compound & case & method & remark & quadrupole coupling C_Q of ¹¹⁵In [MHz] \\
\hline
amorphous InGaZnO4 of low density (5.53 g/cm³) & In atom (bonded to 6 O at 2.08 to 2.36 Å), defect-free, quenched sample 8 & LAK on r²SCAN geometries & such values missed their lab check, which had only other elements; a learned potential made the glass & -152 \\